DFT results

r²SCAN predicts that Ho(SeO3)F [P21/c] has a mean phonon frequency (Ho) of 135 cm-1, a mean phonon frequency (Se) of 266 cm-1, a mean phonon frequency (O) of 433 cm-1 and a mean phonon frequency (F) of 301 cm-1.
r²SCAN + spin-orbit coupling predicts that hole transport in LiCa2C3H [P4/mbm, no. 127] has a Seebeck coefficient at 900 K (doping 1e+18 per cm³) of 558 μV/K, a Seebeck coefficient at 900 K (doping 1e+19 per cm³) of 362 μV/K, a Seebeck coefficient at 900 K (doping 1e+20 per cm³) of 186 μV/K and a Seebeck coefficient at 900 K (doping 1e+21 per cm³) of 105 μV/K.
r²SCAN+rVV10 gives SrBa8Sb6 [R-3, no. 148] (T = 600 K) a frequency below which heat is carried in 100 nm grains (50%) of 28 cm-1 and a frequency below which heat is carried in 100 nm grains (90%) of 89 cm-1.
r²SCAN predicts that ZnRh2O4 [Fd-3m] (at 600 K) has a median free path (heat carriers) of 69 nm, a median speed (heat carriers) of 3.2 km/s and a median lifetime (heat carriers) of 17 ps.